Calculated properties

Crystal  Space group  System  Theory  Remark  Defect formation energy [eV]
stillwellite-type AsBBaO5  -  neutral vacancy on the O sublattice (next to 1 As), supercell size: 24 atoms, reference: pure elements  WC  doubtful: it includes the strain energy of another functional's geometry  1.59
Ge3Sb2Se2Te4  Cm, monoclinic  neutral Te on the Ge site (site 2 of 3), supercell size: 33 atoms, reference: pure elements  PET-MAD-S 1.6 (machine-learned potential)  doubtful: it includes the strain energy of another functional's geometry  0.78
AlHfInTi  P4mm, tetragonal  neutral vacancy on the In sublattice, supercell size: 32 atoms, reference: pure elements  PBEsol  -  2.21
BaCl2O8  Fddd, orthorhombic  neutral vacancy on the O sublattice (2-fold site), supercell size: 44 atoms, reference: pure elements  HSE06  doubtful: it includes the strain energy of another functional's geometry  0.21
Al2Au3Ga  P21/m, monoclinic  neutral interstitial Al, supercell size: 24 atoms, reference: pure elements  PBEsol  -  1.32
AlGaPSb  Pm, monoclinic  neutral Sb on the P site (site 3 of 3), supercell size: 24 atoms, reference: pure elements  LDA  doubtful: it includes the strain energy of another functional's geometry  0.74
IInTe  C2/m, monoclinic  neutral Te on the I site, supercell size: 36 atoms, reference: pure elements  rVV10  -  1.89
Cl6CsMnV  P312, trigonal  neutral O interstitial, supercell size: 27 atoms, reference: pure elements  GAM  doubtful: it includes the strain energy of another functional's geometry  2.40
TiAgAl3  R3m  neutral Ti-on-Al antisite (next to 9 Al and 3 Ti), 35-atom cell, from the pure elements  r²SCAN  -  -0.47
Ge4SiSn7  P3m1, trigonal  neutral vacancy on the Ge sublattice (site 3 of 4), supercell size: 36 atoms, reference: pure elements  LDA  -  1.80
As5Ga3In3P  Pm, monoclinic  neutral vacancy on the As sublattice (site 2 of 5), supercell size: 24 atoms, reference: pure elements  r²SCAN  -  3.31
V3P  I-4  neutral H interstitial, 32-atom cell, from the pure elements  r2SCAN+D3(BJ)-ATM  -  -0.22
Co4Cu3Ni  R-3m, rhombohedral  neutral vacancy on the Co sublattice (next to 6 Co and 6 Cu), supercell size: 32 atoms, reference: pure elements  PBEsol  -  1.51
Cu6NiZn  P4/mmm, tetragonal  neutral Ni on the Zn site, supercell size: 32 atoms, reference: pure elements  HSE06  doubtful: it includes the strain energy of another functional's geometry  0.36
Cu6Pt  R-3, rhombohedral  neutral O interstitial, 28-atom supercell, Cu-rich conditions  MACE-MPA-0 (machine-learned potential)  -  -0.03
Mg4Pd2Sn5  P2/m, monoclinic  neutral interstitial Mg, supercell size: 33 atoms, reference: pure elements  revTPSS  doubtful: it includes the strain energy of another functional's geometry  0.75
CaCuIn4  P21/m, monoclinic  neutral In on the Cu site, supercell size: 24 atoms, reference: pure elements  mBEEF  doubtful: it includes the strain energy of another functional's geometry  1.20
BCaPt3  P-31m, trigonal  neutral vacancy on the Ca sublattice (14-fold site), supercell size: 30 atoms, reference: pure elements  r²SCAN  -  1.31
Al7Cr  Fm-3m, cubic  neutral Cr on the Al site (next to 12 Al), 32-atom supercell, Al-rich conditions  MS1  doubtful: it includes the strain energy of another functional's geometry  -0.21
HfNbSeTe3  Pm, monoclinic  neutral Nb on the Te site (site 2 of 3), supercell size: 24 atoms, reference: pure elements  vdW-DF-cx  doubtful: it includes the strain energy of another functional's geometry  3.38
La3Pd  Cmcm, orthorhombic  neutral vacancy on the La sublattice (15-fold site), 24-atom supercell, Pd-rich conditions  r2SCAN+SOC  doubtful: it includes the strain energy of another functional's geometry  1.47
Sc3Ge4  Cmcm  neutral Ge vacancy (next to 2 Ge and 7 Sc), 42-atom cell, Ge-rich  PBEsol  -  1.80
VSnS3Te  P3m1  neutral S vacancy (site 1 of 3), 24-atom cell, from the pure elements  LDA  doubtful: it includes the strain energy of another functional's geometry  2.93
Pd9Al2Bi  P4/mmm  neutral Al vacancy, 48-atom cell, from the pure elements  PET-OMat-S (machine-learned potential)  -  3.57
HfNi4Zr  F-43m, cubic  neutral Hf on the Ni site, supercell size: 24 atoms, reference: pure elements  PET-OMat-S (machine-learned potential)  -  1.22
Si7Sn5  Pmm2, orthorhombic  neutral vacancy on the Si sublattice (site 5 of 7), 24-atom supercell, Sn-rich conditions  r²SCAN  -  2.65
Al4Mg5Zn4  P-1, triclinic  neutral Al on the Zn site, supercell size: 26 atoms, reference: pure elements  r²SCAN  -  0.41
Mo3Se8V  Pmm2, orthorhombic  neutral vacancy on the Mo sublattice (site 3 of 3), supercell size: 24 atoms, reference: pure elements  r²SCAN  doubtful: it includes the strain energy of another functional's geometry  5.51
Mg7Zn  P3m1, trigonal  neutral Mg on the Zn site, 72-atom supercell, Mg-rich conditions  AM05  doubtful: it includes the strain energy of another functional's geometry  0.00
AlCu2Pt  C2/m, monoclinic  neutral Cu on the Pt site, supercell size: 36 atoms, reference: pure elements  PBEsol  -  1.09
C3Hf4MoN2  R-3m, rhombohedral  neutral vacancy on the Hf sublattice (site 1 of 2), supercell size: 30 atoms, reference: pure elements  LDA  doubtful: it includes the strain energy of another functional's geometry  6.37
Al2LaSi2  P-3m1, trigonal  neutral vacancy on the Si sublattice, supercell size: 45 atoms, reference: pure elements  r²SCAN  doubtful  2.18